Computed values

Task: estimate the r2SCAN+rVV10 result for Si substituting for B (site 4 of 5) in In2B5N7 in Cm (1 in 15) (remark: doubtful).
Answer: net spin moment of the cell 0.926 μB

Task: estimate the r2SCAN+rVV10 result for C substituting for O in cubic SrTiO3 in Pm-3m (1 in 24).
Answer: net spin moment of the cell 2 μB and largest spin moment on one atom 1.024 μB

Q: What does hybrid DFT (HSE06) give for a neutral Cu interstitial in RbYTl2Cl6 in R3 (30-atom cell) (remark: doubtful)?
A: The net spin moment of the cell is 0.000 μB and the largest spin moment on one atom is 0.000 μB.

Task: estimate the DFT (r2SCAN) result for silver substituting for scandium (Ag_{Sc}) in wolframite-type scandium orthotantalate (1/4 substitution).
Answer: net spin moment of the cell 2 μB and largest spin moment on one atom 0.811 μB

Q: What does optB88-vdW give for cobalt substituting for hafnium (Co_{Hf}) in cotunnite hafnium dioxide (25% Co-doped)?
A: The net spin moment of the cell is 1 μB and the largest spin moment on one atom is 0.780 μB.

Q: What does DFT (LDA) give for a neutral indium vacancy (V_{In}) in SrIn2N2 in P63/mmc (supercell of 40 atoms)?
A: The net spin moment of the cell is 1.001 μB and the largest spin moment on one atom is 0.223 μB.

Task: estimate the DFT (LDA) result for a neutral H vacancy (site 2 of 3) in RbKMg2H6 in P4/mmm (40-atom cell).
Answer: net spin moment of the cell 1 μB and largest spin moment on one atom 0.036 μB

Task: estimate the DFT (r2SCAN) result for cobalt substituting for manganese (Co_{Mn}) in Mn3Pt in Pm-3m (1/24 substitution) (remark: doubtful: the cells may be in different spin or electronic states, so their differences needn't come from the stated change).
Answer: net spin moment of the cell 80.99 μB

Q: What does r2SCAN+rVV10 give for hafnium substituting for niobium (Hf_{Nb}) in NbCo4Ni in F-43m (1/4 substitution) (remark: doubtful)?
A: The net spin moment of the cell is 25.1 μB.

Task: estimate the DFT (r2SCAN) result for titanium substituting for yttrium (Ti_{Y}) in Y3ScO6 in R-3 (1/12 substitution).
Answer: net spin moment of the cell 1 μB and largest spin moment on one atom 0.731 μB

Q: What does TASK give for bromine substituting for oxygen (Br_{O}) (2-fold site) in YC3O6H3 in R3m (1/12 substitution)?
A: The net spin moment of the cell is 1 μB and the largest spin moment on one atom is 0.425 μB.

Task: estimate the r2SCAN+rVV10 result for lithium substituting for tin (Li_{Sn}) in Ag2SnTiS4 in Pmn21 (1/4 substitution) (remark: doubtful: the moment doesn't fit the electron count, so bands are partly filled on this k-mesh).
Answer: net spin moment of the cell 0.536 μB and largest spin moment on one atom 0.049 μB

Task: estimate the DFT (LDA) result for tin substituting for aluminum (Sn_{Al}) in full-Heusler Co2FeAl (1/8 substitution).
Answer: net spin moment of the cell 39.77 μB and largest spin moment on one atom 2.663 μB

Task: estimate the hybrid DFT (HSE06) result for neutral interstitial barium (Ba_{i}) in Ba6HfO8 in Fm-3m (supercell of 30 atoms) (remark: doubtful).
Answer: net spin moment of the cell 0.500 μB and largest spin moment on one atom 0.100 μB

Task: estimate the DFT-PBEsol result for ruthenium substituting for zinc (Ru_{Zn}) in chalcopyrite-type zinc silicon diphosphide (10% Ru-doped).
Answer: net spin moment of the cell 1.998 μB and largest spin moment on one atom 0.658 μB

Q: What does DFT (r2SCAN) give for iron substituting for molybdenum (Fe_{Mo}) in MgMoF6 in P-31c (1/6 substitution)?
A: The net spin moment of the cell is 14 μB and the largest spin moment on one atom is 4.206 μB.